With r2SCAN+rVV10, we obtain for the Mo(110)/w-Al₀.₆₇Sc₀.₃₃N(0001)/Mo(110) capacitor in short circuit (8 cation planes thick, ordered alloy with zigzag chains of the rarer cation, bcc Mo strained to fit the film, single domain, with 1/3 O added for each outermost cation at its top interface, polarized away from the top interface, planes counted from the interface that the polarization points away from) (remark: not checked against measurements; an interface reacted) a cation ⟨q_Bader⟩ in cation layer 7 of 2.22 e and a cation ⟨q_Bader⟩ in cation layer 8 of 2.04 e. Calculations on a zero-bias MIM junction of FE Hf₀.₅Zr₀.₅O₂(001) (Pca2_1) with W(110) on both sides (8-cation-plane ordered-alloy film, bcc W electrodes strained to the film's in-plane lattice, abrupt monodomain model, P referenced to cubic fluorite, P pointing up (bottom to top), one H interstitial between cation planes 6 and 7 counted from the bottom, 1 per 79 Å², charge-neutral supercell, layers numbered from the interface P points away from) with r2SCAN+rVV10 (remark: not checked against measurements) yield a cation ⟨q_Bader⟩ in cation layer 7 of 2.66 e and a cation ⟨q_Bader⟩ in cation layer 8 of 2.24 e. With r2SCAN+rVV10, we obtain for a tetragonal PbZr₀.₅Ti₀.₅O₃(001) thin film (space group P4mm) with chromium (001) top and bottom electrodes shorted together (16 cation planes thick, ending in (Zr,Ti)O2 below and PbO above, ordered alloy, bcc Cr strained to fit the film, abrupt single-domain model, polarized away from the top interface, planes counted from the interface that the polarization points away from) (remark: not checked against measurements) a cation ⟨q_Bader⟩ in cation layer 7 of 1.40 e, a cation ⟨q_Bader⟩ in cation layer 8 of 2.46 e, a cation ⟨q_Bader⟩ in cation layer 9 of 1.40 e, a cation ⟨q_Bader⟩ in cation layer 10 of 2.46 e, a cation ⟨q_Bader⟩ in cation layer 11 of 1.40 e and a cation ⟨q_Bader⟩ in cation layer 12 of 2.46 e. With r2SCAN+rVV10, we obtain for the W(110)/w-AlN(0001)/W(110) capacitor in short circuit (8 cation planes thick, bcc W strained to fit the film, abrupt single-domain model, polarized from bottom to top, with one N vacancy in the layer of cation plane 7 from the bottom, one per 42 Å², neutral cell, planes counted from the interface that the polarization points away from) (remark: not checked against measurements) a cation ⟨q_Bader⟩ in cation layer 7 of 2.20 e and a cation ⟨q_Bader⟩ in cation layer 8 of 2.14 e. With r2SCAN+rVV10, we obtain for the Pd(001)/w-AlN(0001)/Pd(001) capacitor in short circuit (single-domain film of 8 cation layers, sharp interfaces, fcc Pd electrodes strained to the film lattice, layer 1 at the interface P points away from) (remark: not checked against measurements) a cation ⟨q_Bader⟩ in cation layer 7 of 2.39 e and a cation ⟨q_Bader⟩ in cation layer 8 of 2.31 e. Calculations on a wurtzite Al₀.₆₇Sc₀.₃₃N(0001) film sandwiched between Ti-terminated TiN(111) electrodes under short-circuit conditions (8 cation planes thick, ordered alloy with zigzag chains of the rarer cation, rock-salt TiN strained to fit the film, abrupt single-domain model, polarized from bottom to top, with one N vacancy in the outermost layer at the top interface, one per 55 Å², neutral cell, planes counted from the interface that the polarization points away from) with r2SCAN+rVV10 (remark: not checked against measurements; the electrode is strained by up to 5.6%) yield a cation ⟨q_Bader⟩ in cation layer 7 of 2.21 e and a cation ⟨q_Bader⟩ in cation layer 8 of 1.39 e. With r2SCAN+rVV10, we obtain for a wurtzite Zn₀.₆₇Mg₀.₃₃O(0001) capacitor with Ru(0001) electrodes under short-circuit boundary conditions (8 cation planes thick, ordered alloy with zigzag chains of the rarer cation, hcp Ru strained to fit the film, abrupt single-domain model, planes counted from the interface that the polarization points away from) (remark: not checked against measurements) a cation ⟨q_Bader⟩ in cation layer 7 of 1.40 e and a cation ⟨q_Bader⟩ in cation layer 8 of 1.23 e. Calculations on the Al(111)/w-AlN(0001)/Al(111) capacitor in short circuit (8 cation planes thick, fcc Al strained to fit the film, abrupt single-domain model, polarized from bottom to top, with one N vacancy in the outermost layer at the top interface, one per 58 Å², neutral cell, planes counted from the interface that the polarization points away from) with r2SCAN+rVV10 (remark: not checked against measurements; an electrode reconstructed) yield a cation ⟨q_Bader⟩ in cation layer 7 of 2.30 e and a cation ⟨q_Bader⟩ in cation layer 8 of 1.82 e.